| Crystal | System | Method | a_iso(¹⁴N) [MHz] | Dipolar hyperfine coupling T of ¹⁴N (A∥ = A_iso + 2T) [MHz] | Quadrupolar coupling constant CQ for nitrogen-14 [MHz] | Spin density integrated over the atom's Voronoi cell [electrons] |
|---|---|---|---|---|---|---|
| β-silicon nitride | Ti in an interstitial position, charge +2, spin 1, about S6 symmetry, nucleus: N with 3 Si at 1.73 to 1.75 Å, 3.25 Å from the atom with the most spin, mean of 6 alike | DD-PBE0 on HSE06 geometries | 0.66 | 0.32 | -2.21 | 0.010 |